crystal & symmetry & system & functional & remark & result \\
\hline
CH$_3$I on η2-CuAl(001) with mixed Al/Cu termination (cell axes ordered b < c < a) & - & - & rev-vdW-DF2 & - & shortest I-Al distance (adsorbate I, surface Al) 2.90 angstrom; C–H bond distance in the adsorbate 1.09 angstrom; C–I bond distance in the adsorbate 2.19 angstrom \\
zinc blende ZnS & F$\bar{4}$3m & migration of the platinum interstitial, path: the lowest for long-range travel, charge 0 & HSE06 hybrid DFT & not checked against measurements & lowest eigenvalue of the saddle-point elastic dipole tensor relative to the orientation-averaged ground state (positive for lattice expansion) -6.1 eV; ΔP$_2$ (ΔP$_1$ ≤ ΔP$_2$ ≤ ΔP$_3$), principal values of the saddle-point elastic dipole minus the orientation-averaged ground-state dipole, positive = expansive -2.6 eV; ΔP$_{max}$, largest principal elastic dipole of the transition state after subtracting the orientation-averaged ground-state dipole (positive for dilatation of the crystal) 2.9 eV \\
wz-GaN:Ca,Sn with 8.33% Ca and 8.33% Sn as percentages of all cation sites & - & zero stress, one Ga$_{40}$Ca$_4$Sn$_4$N$_{48}$ SQS supercell, best unconstrained minimum-energy path found for switching 48 f.u. & HSE06 on r2SCAN+rVV10 geometries & - & calculated band-gap energy (at the transition state) 2.36 eV \\
amorphous InGaZnO$_4$ bearing 6.9 OH groups per square nanometer & - & surface In atom (bonded to 5 O; 3.8 Å below the adsorbate-free surface's top heavy atom) beside the adsorbed product of the step O-H* + O-AlMeCl* → (O)2AlCl* + CH4 (earlier: AlMe2Cl monomer binds at O-H and loses Me as CH4), surface coverage 0.86 nm⁻² & HSE06 ΔSCF on r2SCAN+rVV10 geometries & its lab check passed, but had no case like this; one small patch, and a learned potential made the glass; the surface is metastable, as it has a lower form; its calibration, in a metal, may not carry over; the product may have lower forms & BE(In 3d5/2) relative to E$_{vac}$ of the surface prior to adsorption (single-line experimental calibration) 449.27 eV \\
H_i near the a-Al$_2$O$_3$/bixbyite In$_2$O$_3$(001) interface & - & interface 1, 2.3 Å deep in bixbyite In$_2$O$_3$, binds 1 O when in charge state +1 and 2 In when in charge state -1 & HSE06 hybrid DFT & one site in one model; a metastable level; its depth differs with its charge; this method missed its lab check; includes rebonding & vertical level above valence band of bixbyite In2O3 (charge 0 to -1) 3.34 eV; Franck-Condon relaxation energy in charge state -1 after the vertical transition from 0 1.77 eV; ΔQ = (Σ m$_i$ ΔR_i²)^½ between charge states 0 and -1 13.7 amu^½ Å \\
polar orthorhombic (Pca21) HfO2 with Y on 12.5% of the cation sites and compensating vacancies on 3.12% of the O sites & - & (001) film at +2% biaxial strain, one quasi-random Hf28Y4O62 cell & DFT-LDA & not checked against measurements & calculated band-gap energy (counting any defect levels) 3.75 eV \\
monoclinic HfO$_2$ & - & Hg$_{Hf}$ center, charge -1, spin 1/2, about C1 symmetry, nucleus: O with 2 Hf at 2.01 to 2.07 Å and 1 Hg at 2.12 Å, 2.69 Å from the atom with the most spin & DD-PBE0 on HSE06 geometries & - & isotropic ¹⁷O HFCC -49.7 MHz; ¹⁷O anisotropic HFCC A$_{aniso}$ (A∥ = A$_{iso}$ + 2A_aniso) -35.0 MHz; C$_Q$(¹⁷O) -5.73 MHz; spin density integrated over the atom's Voronoi cell 0.206 electrons \\
monoclinic ZrO2 & P21/c & As on O's site, on the O site with 3 Zr neighbours at a mean 2.09 Å, net spin 1 μB at charge +2 and 0 μB at charge +1 & DD-r2SCAN & it has rearranged away from the named sites; one charge is never the lowest (negative U) & (+2/+1) CTL above the VBM 3.13 eV; (+2/+1) CTL below the CBM 2.88 eV \\
bare (010)-oriented β-Ga$_2$O$_3$ surface & - & band of the umbrella of CH3 bonded to Si (3 modes per cell) at the reacting site after the step SiMe3(NMe2) → SiMe3* + NMe2*, 1.4 nm² supercell & DFT (PBEsol) & not checked against measurements; the product may have lower forms; rough, from few k-points & IR intensity per cell summed over both in-plane directions 93 km/mol \\
wurtzite ZnO with Be on 8.33% of the cation sites & - & (0001) film at -3% biaxial strain, one quasi-random Zn44Be4O48 cell, lowest unconstrained path found for polarization reversal in 48 formula units & HSE06 on r2SCAN+rVV10 geometries & - & calculated band-gap energy (at the transition state) 2.76 eV \\
formation of 2 NH$_2$* from N$_2$H$_4$* on Ru(0001) at a precoverage of 9.8 CO nm⁻² & - & 1.02 nm² surface supercell & optB88-vdW//rev-vdW-DF2 & the same calculation in rev-vdW-DF2 missed its lab check on clean surfaces' barriers & transition-state energy relative to the adsorbed reactant 0.74 eV; E$_a$ of the reverse step, with the products adsorbed apart as the reference 1.84 eV; transition-state destabilisation relative to the clean surface, both energies referenced to the gas (positive = less stable) -0.06 eV \\
a-InGaZnO (In:Ga:Zn = 1:2:1) & - & Ga atom (bonded to 4 O; to 5 O without the defect; 2.49 Å from the defect) at an O vacancy (charge 0; the missing O was bonded to 2 In, 1 Ga and 1 Zn; nearest metals Zn at 1.7 Å, In at 2.1 Å, In at 2.1 Å, Ga at 2.5 Å and In at 3.3 Å) & HSE06 on r2SCAN geometries & such values missed their lab check; a learned potential made the glass & quadrupole interaction constant C_Q of the ⁷¹Ga nucleus 12.5 MHz \\